Simulation summary

formula; case; method; remark; result
the aqueous cleavage of the Si-O bond of Si(CH3)(OH)2-OSiH3 (a cluster model of a low-k organosilicate) by HF; 4 further explicit waters, etchant at 1 mol/L, associative path; ωB97M-V/SMD//B3LYP-D4; "this method missed its lab check; the change with temperature is unreliable"; "activation free energy at 80 °C (largest rise from the reactants or any earlier minimum) 78.0 kJ mol⁻¹; log10 of the Eyring rate constant per bond (s⁻¹) at 80 °C and 1 M etchant 1.3"
cluster-model (Si10, H-capped, (100)-like) edge SiF₂-Si bond under oxidation by peracetic acid (PAA) with HF in aqueous solution; +3 explicit H2O, [preassociated etchant] = 1 M, stepwise oxidation; ωB97M-V/SMD//B3LYP-D4; "this method missed its lab check; the change with temperature is unreliable"; "activation free energy at 80 °C (largest rise from the reactants or any earlier minimum) 69.6 kJ mol⁻¹; log10 of the reaction rate per bond in 1/s from the Eyring equation at 80 °C with the preassociated etchant complex at 1 M 2.6"
aqueous-phase reaction of OH⁻ with SiF₃-SiH(SiH₃)₂ (Si cluster model) that breaks the Si-Si bond; microsolvated by 3 extra waters, 1 mol/L etchant, associative route; ωB97M-V/SMD//B3LYP-D4; "this method missed its lab check; the change with temperature is unreliable"; "activation free energy at 80 °C (largest rise from the reactants or any earlier minimum) 54.4 kJ mol⁻¹; log10 of the Eyring rate constant per bond (s⁻¹) at 80 °C and 1 M etchant 4.8"
the aqueous oxidation of the Ge-Ge bond of GeH2(GeH3)-GeH3 (a cluster model of germanium) by HO2⁻; 2 further explicit waters, etchant at 1 mol/L, one-step oxidation; ωB97M-V/SMD//B3LYP-D4; "this method missed its lab check; the change with temperature is unreliable; ωB97M-V's barriers for Ge and SiGe are far above those from measured etch rates"; "activation free energy at 80 °C (largest rise from the reactants or any earlier minimum) 131.0 kJ mol⁻¹; log10 of the Eyring rate constant per bond (s⁻¹) at 80 °C and 1 M etchant -6.5"
HCl-induced Mo–N bond rupture in the oxidized molybdenum nitride surface model MoO₂(OH)-NHMoO₂OH under aqueous conditions; 1 M pre-complexed etchant, +3 explicit H2O, new metal-ligand bond forms first; ωB97M-V/SMD//B3LYP-D4; "this method missed its lab check; the change with temperature is unreliable; the metal has fewer neighbors than in many solids, so may react far more easily than its film; the metal may hold too few waters; ωB97M-V's barriers on metals are below measured ones; forms with a further bridge, which can be much lower, were left out"; "activation free energy at 80 °C (largest rise from the reactants or any earlier minimum) 27.9 kJ mol⁻¹; log10 of the reaction rate per bond in 1/s from the Eyring equation at 80 °C with the preassociated etchant complex at 1 M 8.7"
the aqueous cleavage of the Si-O bond of Si(OH)2F-OSi(OH)3 (a cluster model of SiO2) by HF; no further explicit waters, etchant at 1 mol/L, associative path; ωB97M-V/SMD//B3LYP-D4; "this method missed its lab check; the change with temperature is unreliable"; "activation free energy at 80 °C (largest rise from the reactants or any earlier minimum) 102.4 kJ mol⁻¹; log10 of the Eyring rate constant per bond (s⁻¹) at 80 °C and 1 M etchant -2.3"
aqueous oxidation of the Si-H bond of Si(OH)-H on an edge of a ten-atom cage cut from silicon and capped with H, as on a (100) face (a cluster model of silicon) by ClO⁻; 3 additional explicit water molecules, 1 M etchant, stepwise oxidation; ωB97M-V/SMD//B3LYP-D4; "this method missed its lab check; the change with temperature is unreliable; only the oxidant's O transfer was searched, and its Cl transfer may be much faster"; "activation free energy at 80 °C (largest rise from the reactants or any earlier minimum) 75.8 kJ mol⁻¹; log10 of the Eyring rate constant per bond (s⁻¹) at 80 °C and 1 M etchant 1.6"
HF-mediated Si–O bond scission in the SiO₂ model cluster Si(OH)₂F-OSiH₃ in water; microsolvated by 4 extra waters, 1 mol/L etchant, associative route; ωB97M-V/SMD//B3LYP-D4; "this method missed its lab check; the change with temperature is unreliable"; "activation free energy at 80 °C (largest rise from the reactants or any earlier minimum) 50.5 kJ mol⁻¹; log10 of the Eyring rate constant per bond (s⁻¹) at 80 °C and 1 M etchant 5.4"
Zr-O bond-breaking reaction in wet etching of Zr silicate by aqueous H₃PO₄ (cluster model Zr(OSiH₃)₂(OH)-OSiH₃); plus 3 explicit H2O, etchant conc. 1 M, route beginning with attachment of the incoming group to the metal; ωB97M-V/SMD//B3LYP-D4; "this method missed its lab check; the change with temperature is unreliable; the metal has fewer neighbors than in many solids, so may react far more easily than its film; the metal may hold too few waters; ωB97M-V's barriers on metals are below measured ones; forms with a further bridge, which can be much lower, were left out"; "activation free energy at 80 °C (largest rise from the reactants or any earlier minimum) 52.0 kJ mol⁻¹; log10 of the Eyring rate constant per bond (s⁻¹) at 80 °C and 1 M etchant 5.2; activation free energy at 160 °C (largest rise from the reactants or any earlier minimum) 52.0 kJ mol⁻¹; log10 of the Eyring rate constant per bond (s⁻¹) at 160 °C and 1 M etchant 6.7"
F⁻-induced Sc–O bond scission in the Sc₂O₃ model cluster Sc(OH)F(H₂O)-OSc(OH)₂(H₂O) in water; plus 3 explicit H2O, etchant conc. 1 M, route beginning with attachment of the incoming group to the metal; ωB97M-V/SMD//B3LYP-D4; "this method missed its lab check; the change with temperature is unreliable; the metal has fewer neighbors than in many solids, so may react far more easily than its film; the metal may hold too few waters; ωB97M-V's barriers on metals are below measured ones; forms with a further bridge, which can be much lower, were left out"; "activation free energy at 80 °C (largest rise from the reactants or any earlier minimum) 41.1 kJ mol⁻¹; log10 of the Eyring rate constant per bond (s⁻¹) at 80 °C and 1 M etchant 6.8"
HF₂⁻ attack on Si(OH)₃-OH in aqueous solution with Si–O bond cleavage; microsolvated by 6 extra waters, 1 mol/L etchant, associative route; ωB97M-V/SMD//B3LYP-D4; "this method missed its lab check; the change with temperature is unreliable"; "activation free energy at 80 °C (largest rise from the reactants or any earlier minimum) 64.3 kJ mol⁻¹; log10 of the Eyring rate constant per bond (s⁻¹) at 80 °C and 1 M etchant 3.4"
the aqueous cleavage of the Si-O bond of Si(OH)3-OSO2OH (a cluster model of SiO2 in sulfuric acid) by H2PO4⁻; 3 further explicit waters, etchant at 1 mol/L, associative path; ωB97M-V/SMD//B3LYP-D4; "this method missed its lab check; the change with temperature is unreliable"; "activation free energy at 80 °C (largest rise from the reactants or any earlier minimum) 29.3 kJ mol⁻¹; log10 of the Eyring rate constant per bond (s⁻¹) at 80 °C and 1 M etchant 8.5; activation free energy at 160 °C (largest rise from the reactants or any earlier minimum) 32.5 kJ mol⁻¹; log10 of the Eyring rate constant per bond (s⁻¹) at 160 °C and 1 M etchant 9.0"
the aqueous cleavage of the B-O bond of B(OH)2-OSi(OH)3 (a cluster model of borosilicate glass) by H3PO4; 4 further explicit waters, etchant at 1 mol/L, associative path; ωB97M-V/SMD//B3LYP-D4; "this method missed its lab check; the change with temperature is unreliable"; "activation free energy at 80 °C (largest rise from the reactants or any earlier minimum) 63.3 kJ mol⁻¹; log10 of the Eyring rate constant per bond (s⁻¹) at 80 °C and 1 M etchant 3.5; activation free energy at 160 °C (largest rise from the reactants or any earlier minimum) 80.5 kJ mol⁻¹; log10 of the Eyring rate constant per bond (s⁻¹) at 160 °C and 1 M etchant 3.3"
Ge(GeH₃)₃-GeH₃ as a germanium cluster model, Ge-Ge bond oxidized by H₂O₂(aq) with F⁻(aq); 3 more explicit waters, c(etchant) = 1 mol/L, etchant preassembled, oxidation in one step; ωB97M-V/SMD//B3LYP-D4; "this method missed its lab check; the change with temperature is unreliable; ωB97M-V's barriers for Ge and SiGe are far above those from measured etch rates"; "activation free energy at 80 °C (largest rise from the reactants or any earlier minimum) 171.1 kJ mol⁻¹; log10 of the reaction rate per bond in 1/s from the Eyring equation at 80 °C with the preassociated etchant complex at 1 M -12.4"
the aqueous cleavage of the Si-O bond of Si(OSiH3)3-OSiH3 (a cluster model of SiO2) by HF with H3PO4; 3 further explicit waters, etchant at 1 mol/L, its parts already together, associative path; ωB97M-V/SMD//B3LYP-D4; "this method missed its lab check; the change with temperature is unreliable"; "activation free energy at 80 °C (largest rise from the reactants or any earlier minimum) 84.1 kJ mol⁻¹; log10 of the reaction rate per bond in 1/s from the Eyring equation at 80 °C with the preassociated etchant complex at 1 M 0.4; activation free energy at 160 °C (largest rise from the reactants or any earlier minimum) 104.0 kJ mol⁻¹; log10 of the reaction rate per bond in 1/s from the Eyring equation at 160 °C with the preassociated etchant complex at 1 M 0.4"
HO₂⁻-mediated scission of Ti-N in TiF₃-NH₂ (oxidised-surface cluster model of Ti nitride) in water, without breaking the O-O bond of HO₂⁻; plus 3 explicit H2O, etchant conc. 1 M, route beginning with attachment of the incoming group to the metal; ωB97M-V/SMD//B3LYP-D4; "this method missed its lab check; the change with temperature is unreliable; the metal has fewer neighbors than in many solids, so may react far more easily than its film; the metal may hold too few waters; ωB97M-V's barriers on metals are below measured ones"; "activation free energy at 80 °C (largest rise from the reactants or any earlier minimum) 38.8 kJ mol⁻¹; log10 of the Eyring rate constant per bond (s⁻¹) at 80 °C and 1 M etchant 7.1"